At the rev-vdW-DF2 level, the reaction Co(iPr-amd)2* → Co(CH3CH(CH3)NC(CH3)NC(CH3)CH3)(iPr-amd)* + H* on Co/Si-terminated CoSi(100) precovered with 14.1 Si per nm² (1.56 nm² cell, iPr-amd: N,N'-diisopropylacetamidinate) (remark: the surface itself rearranges; DFT didn't follow the whole path) shows a C-H distance in the transition state (breaking bond) of 1.74 Å, a magnitude of the transition state's imaginary frequency (rigid slab) of 552 cm-1, a net Bader charge on the adsorbate in the transition state of -0.60 e and a zero-point correction to the forward barrier of -0.16 eV.
According to rev-vdW-DF2, *CHCHCCHCH → *CHCHCCHC + *H over Ir(100) has a C-H distance in the transition state (breaking bond) of 1.46 Å, a magnitude of the transition state's imaginary frequency (rigid slab) of 837 cm-1, a net Bader charge on the adsorbate in the transition state of -0.62 e and a zero-point correction to the forward barrier of -0.15 eV.
According to rev-vdW-DF2, the reaction dmbd* → CH3C(CH)C(CH2)CH3* + H* on Al/Ru-terminated RuAl(110) (dmbd: 2,3-dimethylbutadiene) has a C-H distance in the transition state (breaking bond) of 1.59 Å, a magnitude of the transition state's imaginary frequency (rigid slab) of 827 cm-1, a net Bader charge on the adsorbate in the transition state of -0.81 e and a zero-point correction to the forward barrier of -0.19 eV.